r2SCAN+rVV10 gives monoclinic PuRb2Te4Y (No. 10) a mean electron mass of 25.00 m_e.

r2SCAN+rVV10 gives monoclinic Au2Bi2KNa3 (No. 6) a mean electron mass of 0.28 m_e.

r2SCAN+rVV10 predicts that monoclinic CsLaO3Pb (No. 11) has a mean electron mass of 0.67 m_e.

DFT (r2SCAN) gives trigonal N3Sc2Y (No. 164) a mean electron mass of 0.24 m_e.

DFT (r2SCAN) predicts that Na2MnRh2S6 (C2/m) has a mean electron mass of 3.10 m_e.

DFT (r2SCAN) predicts that trigonal CaO6RhTe (No. 149) has a mean electron mass of 8.90 m_e.

r2SCAN+U predicts that monoclinic CaO7V2Zr (No. 5) has a mean electron mass of 2.40 m_e.

DFT (r2SCAN) predicts that triclinic La4O12Ti3 (No. 2) has a mean electron mass of 12.00 m_e.